DFT results

compound & space group & theory & result \\
\hline
FeMgO$_{10}$Si$_4$ & P4/ncc & r2SCAN+U & Fe magnetic moment 3.47 Bohr magnetons \\
MnRuAs & P-62m & r2SCAN & Mn magnetic moment 3.90 Bohr magnetons; Ru magnetic moment 0.21 Bohr magnetons \\
Rb4BaPu3O12 & Im-3m & r2SCAN & Pu magnetic moment 1.92 Bohr magnetons \\
MnNpO$_6$Pb$_2$ & P2$_1$/c & r2SCAN+U & Mn magnetic moment 4.10 Bohr magnetons; Np magnetic moment 1.37 Bohr magnetons \\
Ba$_2$NpO$_6$Rb$_2$ & C2/m & r2SCAN+U & Np magnetic moment 1.07 Bohr magnetons \\
F$_6$FeInRb & C2 & r2SCAN+U & Fe magnetic moment 3.50 Bohr magnetons \\
Sr3Y2BiCu3FeO12 & Amm2 & r2SCAN+U & Fe magnetic moment 3.71 Bohr magnetons \\
monoclinic cerium disulfide & - & r2SCAN & Ce magnetic moment 0.97 Bohr magnetons \\
AgLa$_2$Sn & Fm-3m & r2SCAN & La magnetic moment 0.24 Bohr magnetons; Ag magnetic moment 0.05 Bohr magnetons; Sn magnetic moment -0.08 Bohr magnetons \\
CuF$_{12}$K$_4$Mg$_3$ & Im-3m & r2SCAN & Cu magnetic moment 0.80 Bohr magnetons \\
AlCrMnO$_4$ spinel & Imma & r2SCAN+U & Mn magnetic moment 4.02 Bohr magnetons; Cr magnetic moment -2.43 Bohr magnetons \\
AlAm$_3$NiS$_7$ & P6$_3$ & r2SCAN & Am magnetic moment 5.90 Bohr magnetons \\